RPBE ΔSCF on r2SCAN+rVV10 geometries run on adsorbate-free Rh (111) facet, surface Rh atom (bonded to 9 Rh, and to C of the adsorbate; 0.1 Å above the adsorbate-free surface's top heavy atom) beside the adsorbed product of the step ZnEt2 → ZnEt* + Et*, coverage 1.01 per nm² (remark: its lab check passed, but had no case like this; the product may have lower forms) finished: BE(Rh 3d5/2) relative to the Fermi edge with single-line experimental calibration = 307.07 eV, Rh 3d5/2 chemical shift referenced to the substrate's own Rh 3d5/2 line = -0.15 eV